Simulation summary

Within DFT-r2SCAN, a Ga atom (bonded to 4 O; 3.54 Å from the defect) at interstitial H (charge +1; as a hydroxyl; nearest metals Ga at 2.4 Å, Zn at 2.6 Å, Ga at 2.7 Å, Zn at 2.9 Å and Ga at 3.1 Å) in amorphous Ga-Zn oxide (Ga:Zn = 1:1) (remark: not checked against measurements; a learned potential made the glass; without the cell's charged background, about 0.2 eV higher per unit of positive charge; with the core hole its sign may differ) is found to have an initial-state Ga 1s binding-energy shift (relative to its element's mean in the defect-free film) of 0.10 eV and an initial-state Ga 1s binding-energy shift (relative to the same atom without the defect) of 0.03 eV.